First-principles data

orthorhombic CsRbPdBr4 (Pmmm, #47) was studied in r2SCAN+rVV10, where its shortest Pd–Br distance equals 2.46 Å, its shortest Rb–Br distance equals 3.49 Å and its shortest Cs–Br distance equals 3.62 Å.

cubic CuAsF6 (Fm-3m, #225) was studied in r²SCAN, where its ε2^inter(3 eV) equals 0.11 and its ε2^inter(5 eV) equals 0.32.

cubic SrCaAgGa (F-43m, #216) was studied in r²SCAN, where its mean Bader effective charge QB of Sr equals 1.28 e, its mean Bader effective charge QB of Ca equals 1.33 e, its mean Bader effective charge QB of Ag equals -1.20 e and its mean Bader effective charge QB of Ga equals -1.41 e.

Within r²SCAN, cubic Y8Pd24Al (Pm-3m, #221) is found to have a C11 of 203 GPa, a C12 of 106 GPa and a C44 of 51.7 GPa.

orthorhombic Mn2Si (Pnma, #62) was studied in r²SCAN, where its volume dependence of the magnetic moment, ∂ln m/∂ln V equals 1.00 and its hydrostatic bulk modulus equals 140 GPa.

Within r²SCAN, monoclinic ZnSc2(SeO3)4 (Pc, #7) is found to have a r2SCAN gap without SOC of 4.56 eV.

Within r2SCAN+rVV10, Cd3Te2Se (Cc) is found to have a mean atoms-in-molecules (AIM) basin volume for Cd of 23.8 Å3, a mean atoms-in-molecules (AIM) basin volume for Te of 43.9 Å3 and a mean atoms-in-molecules (AIM) basin volume for Se of 35.4 Å3.

Within HSE06, triclinic AgIrO4 (P-1, #2) is found to have a calculated Eg^dir of 0.80 eV.

tetragonal Ta5Sb4 (I4/m, #87) was studied in r²SCAN, where its ε2^inter(3 eV) equals 13 and its ε2^inter(5 eV) equals 11.

Within r²SCAN, monoclinic Y6Cu2C (P21/c, #14) is found to have a net spin moment of 0.1 μB per atom.

Within r²SCAN, monoclinic SrPt2SnSb (P21/m, #11) is found to have a strontium 4d density of states at the Fermi energy per eV per strontium atom of 0.35, a platinum 5d density of states at the Fermi energy per eV per platinum atom of 0.29, a tin 5s density of states at the Fermi energy per eV per tin atom of 0.051, a tin 5p density of states at the Fermi energy per eV per tin atom of 0.33, an antimony 5s density of states at the Fermi energy per eV per antimony atom of 0.042 and an antimony 5p density of states at the Fermi energy per eV per antimony atom of 0.46.

Ta10Ge7 (P-31m) was studied in r²SCAN, where its bare intraband plasma frequency ħω_p equals 2.98 eV, its lowest unscreened intraband plasma energy over electric-field directions equals 2.93 eV, its ħω of the lowest plasmon equals 20.66 eV, its plasmonic quality factor −ε1/ε2 at 633 nm equals 0.05, its absorptance averaged over the solar spectrum in the opaque limit equals 42 % and its luminous transmittance of a 10 nm thick film equals 23 %.